First-principles data

monoclinic ZrO2 (space group P21/c, No. 14), (F_i + F_O) complex, charge-state-specific ground-state geometry by DFT (r2SCAN) (remark: the supercell may bias an open shell's anisotropy; not checked against measurements) => lowest principal value of the elastic dipole (positive if it expands the crystal) (charge -1, Fermi level at the valence band top) 1.0 eV, middle principal value of the elastic dipole (positive if it expands the crystal) (charge -1, Fermi level at the valence band top) 3.2 eV, highest principal value of the elastic dipole (positive if it expands the crystal) (charge -1, Fermi level at the valence band top) 5.5 eV
diamond cubic Si, (V_Si + N_Si) complex, in the lowest-energy configuration along its migration path by DFT (r2SCAN) (remark: this method missed its lab check) => lowest principal value of the elastic dipole (positive if it expands the crystal) (charge -1, Fermi level at the valence band top) -26.0 eV, middle principal value of the elastic dipole (positive if it expands the crystal) (charge -1, Fermi level at the valence band top) -26.0 eV, highest principal value of the elastic dipole (positive if it expands the crystal) (charge -1, Fermi level at the valence band top) -5.9 eV
α-quartz SiO2 (space group P3221, No. 154), (V_O + P_Si) complex, charge-state-specific ground-state geometry by DFT (r2SCAN) (remark: depends on the cell's size; not checked against measurements) => lowest principal value of the elastic dipole (positive if it expands the crystal) (charge -1, Fermi level at the valence band top) -12.0 eV, middle principal value of the elastic dipole (positive if it expands the crystal) (charge -1, Fermi level at the valence band top) 2.6 eV, highest principal value of the elastic dipole (positive if it expands the crystal) (charge -1, Fermi level at the valence band top) 7.0 eV
theta-Al2O3, V_Al, charge-state-specific ground-state geometry by DD-r²SCAN (remark: the supercell may bias an open shell's anisotropy; not checked against measurements) => lowest principal value of the elastic dipole (positive if it expands the crystal) (charge -2, Fermi level at the valence band top) -20.1 eV, middle principal value of the elastic dipole (positive if it expands the crystal) (charge -2, Fermi level at the valence band top) 2.1 eV, highest principal value of the elastic dipole (positive if it expands the crystal) (charge -2, Fermi level at the valence band top) 10.1 eV
wurtzite OZn (space group No. 186), substitutional potassium impurity at the zinc site, most stable geometry for each charge state by DD-r²SCAN (remark: not checked against measurements) => lowest principal value of the elastic dipole (positive if it expands the crystal) (charge 0) 12.7 eV, middle principal value of the elastic dipole (positive if it expands the crystal) (charge 0) 13.8 eV, highest principal value of the elastic dipole (positive if it expands the crystal) (charge 0) 15.6 eV
m-HfO2, (Si_Hf + N_O) complex, charge-state-specific ground-state geometry by DFT (r2SCAN) (remark: the supercell may bias an open shell's anisotropy; not checked against measurements) => lowest principal value of the elastic dipole (positive if it expands the crystal) (charge +2, Fermi level at the valence band top) -9.2 eV, middle principal value of the elastic dipole (positive if it expands the crystal) (charge +2, Fermi level at the valence band top) 2.2 eV, highest principal value of the elastic dipole (positive if it expands the crystal) (charge +2, Fermi level at the valence band top) 15.2 eV
4H-SiC (space group P63mc, No. 186), Tc_Si, charge-state-specific ground-state geometry by hybrid DFT (HSE06) (remark: not checked against measurements) => lowest principal value of the elastic dipole (positive if it expands the crystal) (charge 0) 6.3 eV, middle principal value of the elastic dipole (positive if it expands the crystal) (charge 0) 8.7 eV, highest principal value of the elastic dipole (positive if it expands the crystal) (charge 0) 11.4 eV
C (space group Fd-3m), interstitial Au, in the lowest form on its migration path by DFT (PBEsol) (remark: the same calculation in r2SCAN missed its lab check) => lowest principal value of the elastic dipole (positive if it expands the crystal) (charge +1, Fermi level at the valence band top) 50.4 eV, middle principal value of the elastic dipole (positive if it expands the crystal) (charge +1, Fermi level at the valence band top) 60.3 eV, highest principal value of the elastic dipole (positive if it expands the crystal) (charge +1, Fermi level at the valence band top) 100.2 eV
β-Si3N4 (space group P63/m), P on Si's site next to interstitial O, in its lowest form at each charge by hybrid DFT (HSE06) (remark: not checked against measurements) => lowest principal value of the elastic dipole (positive if it expands the crystal) (charge -1, Fermi level at the valence band top) -5.7 eV, middle principal value of the elastic dipole (positive if it expands the crystal) (charge -1, Fermi level at the valence band top) 5.8 eV, highest principal value of the elastic dipole (positive if it expands the crystal) (charge -1, Fermi level at the valence band top) 9.0 eV
InGaZnO4 (space group P2/m, No. 10), (Zn_Ga + W_In) complex, cation-ordered supercell, global-minimum configuration found per charge state by hybrid DFT (HSE06) (remark: the supercell may bias an open shell's anisotropy; not checked against measurements) => lowest principal value of the elastic dipole (positive if it expands the crystal) (charge +1, Fermi level at the valence band top) -1.4 eV, middle principal value of the elastic dipole (positive if it expands the crystal) (charge +1, Fermi level at the valence band top) 2.9 eV, highest principal value of the elastic dipole (positive if it expands the crystal) (charge +1, Fermi level at the valence band top) 8.0 eV
beta-Ga2O3, (Si_Ga + N_O) complex, charge-state-specific ground-state geometry by DD-r²SCAN (remark: not checked against measurements) => lowest principal value of the elastic dipole (positive if it expands the crystal) (charge 0) -6.2 eV, middle principal value of the elastic dipole (positive if it expands the crystal) (charge 0) -5.3 eV, highest principal value of the elastic dipole (positive if it expands the crystal) (charge 0) -1.1 eV
HfZrO4 (space group Pc, No. 7), Pd_i, ordered alloy, lowest-energy configuration along the migration path by hybrid DFT (HSE06) (remark: a rival form or path lies close; not checked against measurements) => lowest principal value of the elastic dipole (positive if it expands the crystal) (charge +2, Fermi level at the valence band top) 18.1 eV, middle principal value of the elastic dipole (positive if it expands the crystal) (charge +2, Fermi level at the valence band top) 20.3 eV, highest principal value of the elastic dipole (positive if it expands the crystal) (charge +2, Fermi level at the valence band top) 36.4 eV
zinc-blende GaP (space group F-43m), Si on Ga's site next to interstitial H, in its lowest form at each charge by DFT (r2SCAN) (remark: the pair may not be bound; not checked against measurements) => lowest principal value of the elastic dipole (positive if it expands the crystal) (charge +2, Fermi level at the valence band top) 3.7 eV, middle principal value of the elastic dipole (positive if it expands the crystal) (charge +2, Fermi level at the valence band top) 3.9 eV, highest principal value of the elastic dipole (positive if it expands the crystal) (charge +2, Fermi level at the valence band top) 9.0 eV
hexagonal La2O3, Cr_La, charge-state-specific ground-state geometry by DFT (r2SCAN) (remark: the supercell may bias an open shell's anisotropy; not checked against measurements) => lowest principal value of the elastic dipole (positive if it expands the crystal) (charge 0) -9.7 eV, middle principal value of the elastic dipole (positive if it expands the crystal) (charge 0) -6.8 eV, highest principal value of the elastic dipole (positive if it expands the crystal) (charge 0) -0.1 eV
theta-TaN, P_Ta by DFT (PBEsol) (remark: not checked against measurements) => lowest principal value of the elastic dipole (positive if it expands the crystal) -2.8 eV, middle principal value of the elastic dipole (positive if it expands the crystal) -0.6 eV, highest principal value of the elastic dipole (positive if it expands the crystal) 0.9 eV
wurtzite GaN (space group P63mc, No. 186), Cr_i, in the lowest-energy configuration along its migration path by DFT (r2SCAN) (remark: the supercell may bias an open shell's anisotropy; not checked against measurements) => lowest principal value of the elastic dipole (positive if it expands the crystal) (charge +3, Fermi level at the valence band top) 5.7 eV, middle principal value of the elastic dipole (positive if it expands the crystal) (charge +3, Fermi level at the valence band top) 20.8 eV, highest principal value of the elastic dipole (positive if it expands the crystal) (charge +3, Fermi level at the valence band top) 20.8 eV
wurtzite AlN (space group P63mc, No. 186), (H_i + C_N) complex, charge-state-specific ground-state geometry by hybrid DFT (HSE06) (remark: not checked against measurements) => lowest principal value of the elastic dipole (positive if it expands the crystal) (charge 0) 2.6 eV, middle principal value of the elastic dipole (positive if it expands the crystal) (charge 0) 8.1 eV, highest principal value of the elastic dipole (positive if it expands the crystal) (charge 0) 8.2 eV
L12 Al3Sc, Hf_Al by DFT (r2SCAN) (remark: not checked against measurements) => lowest principal value of the elastic dipole (positive if it expands the crystal) 6.2 eV, middle principal value of the elastic dipole (positive if it expands the crystal) 6.2 eV, highest principal value of the elastic dipole (positive if it expands the crystal) 8.6 eV
anatase TiO2 (space group I41/amd), vacancy of Ti, in its lowest form at each charge by DFT (r2SCAN) (remark: a doubtful state; the supercell may bias an open shell's anisotropy; not checked against measurements) => lowest principal value of the elastic dipole (positive if it expands the crystal) (charge 0) 5.3 eV, middle principal value of the elastic dipole (positive if it expands the crystal) (charge 0) 7.4 eV, highest principal value of the elastic dipole (positive if it expands the crystal) (charge 0) 8.8 eV